Calculated properties

Be6GeO8 (space group F-43m) (temperature: 300) was studied in Boltzmann equation in PET-MAD, on a structure that the potential relaxed and DFT didn't, where its wave-like tunneling fraction of κ_L at 300 K from the Boltzmann transport equation with a machine learning potential equals 3.39 %, its fraction of the scattering of heat-carrying phonons arising from four-phonon (4ph) processes at 300 K in a Boltzmann transport calculation with a machine learning interatomic potential (MLIP) equals 2.4 %, its thermal-conductivity-weighted median phonon mean free path at 300 K from the BTE with a machine-learning interatomic potential equals 44.1 nm, its aa component of the lattice thermal conductivity tensor at 300 K (phonon Boltzmann equation, ML interatomic potential) equals 21.14 W/(m K), its bb component of the lattice thermal conductivity tensor at 300 K (BTE with MLIP force constants) equals 21.14 W/(m K) and its MLIP-based BTE lattice thermal conductivity along c at 300 K equals 21.14 W/(m K).
H₆IrNaSc (space group F4̄3m, no. 216) was studied in r2SCAN, where its modulus of rigidity equals 34 GPa and its Young modulus equals 87 GPa.
Cu₃GeS₄ (space group Pmn2₁, no. 31) was studied in r2SCAN+rVV10, where its bulk modulus equals 90 GPa.
AgO₃Ta (space group R3̄c, no. 167) was studied in r2SCAN, where its theoretical direct gap E_g^dir equals 2.43 eV.
OsGa2 (space group I4/mmm) was studied in Boltzmann transport at a constant relaxation time (r2SCAN's bands fitted to HSE06's, with spin-orbit coupling), where its doping-optimized n-type power factor at 600 K for a 10 fs scattering time equals 48.2 μW/(cm K²), its (S²σ)_max for electron doping along the highest-PF axis (CRTA, τ = 10 fs, T = 600 K) equals 67.8 μW/(cm K²), its peak thermoelectric power factor (PF) for holes at 600 K with a constant relaxation time of 10 fs equals 20.7 μW/(cm K²), its doping-optimized p-type power factor along the most favorable axis at 600 K for a 10 fs scattering time equals 29.2 μW/(cm K²), its undoped Seebeck coefficient at 600 K equals 221 uV/K and its transport effective mass of electrons for n = 10²⁰ cm⁻³ at 600 K equals 0.54 m_0.
Within r2SCAN+D4, ClFOSe (space group P2₁, no. 4) is found to have a ρ of 3.13 g/cm3.
Within r2SCAN, with independent particles, BHf₅Si₃ (space group P6₃/mcm, no. 193) is found to have a k_film(365 nm) of 2.61 and an index of refraction of the film at 365 nm of 2.89.
AgSbTe3 (space group R3m) was studied in r2SCAN+D4, where its net spin moment equals 0.0 μB/atom.
AlLaO₆W (space group P312, no. 149) was studied in r2SCAN, where its V/N equals 13 Å³/atom.
Within r2SCAN, As₃SeY₄ (space group I4/mmm, no. 139) is found to have a modulus of rigidity of 58 GPa and a Young modulus of 141 GPa.
Within r2SCAN, Rb2Si4O9 (space group C2/m) is found to have a modulus of rigidity of 23 GPa and a Young modulus of 55 GPa. When Rb2Si4O9 (amorphous) is measured, the shear modulus is 18.2 GPa.
Within r2SCAN, LaMg₂N₄Nb (space group Pnma, no. 62) is found to have a theoretical VBM–CBM gap of 2.6 eV.